Computed values

zinc blende CdTe / CAM-B3LYP / calculated largest spacing between adjacent energy levels near the Fermi level: 3.986 eV / calculated HOMO-LUMO gap: 3.986 eV [expt.: band gap = 1.44 eV (β, 300 K)]